DFT results

According to PBE, a Mg atom occupying a Ti lattice site (15-fold site) in Ti₃Co₂NiSi₃ (Amm2, #38) (1 out of 12) has a substitution energy of 1.6 eV.

According to vdW-DF2, a Sb atom occupying a Ti lattice site in TiSn₂S₆ (P3̄m1, #164) (1 out of 4) (remark: doubtful: it includes the strain energy of another functional's geometry) has a substitution energy of 3.9 eV.

According to PBEsol, Ge substituting for Ga in GaAlO3 (R32) (25% Ge) (remark: doubtful: the moment doesn't fit the electron count, so bands are partly filled on this k-mesh) has a net spin moment of the cell of 0.706 μB and a largest spin moment on one atom of 0.244 μB.

At the PBEsol level, a MgZnSe₂(112̄0) slab (P3m1, #156) (8.2 Å thin film) shows an electron affinity of 3.7 eV.

According to HSE06@PBE, a sheet of In2SeS (R3m) (1 layer) has a calculated band gap of 2.5 eV.

According to PBEsol, a neutral Al-site vacancy (site 2 of 2) in Ga₂AlP₃ (P3m1, #156) (48-atom cell, μi = μi(pure element)) (remark: doubtful) has a formation energy of 4.6 eV.

At the PBE level, a Br atom occupying a Te lattice site in PbSnSeTe (R3m, #160) (1 out of 7) (remark: doubtful: it includes the strain energy of another functional's geometry) shows a substitution energy of -0.9 eV.

At the LDA level, a sheet of BP (P63/mmc) (1 layer) shows an electron affinity of 4.5 eV.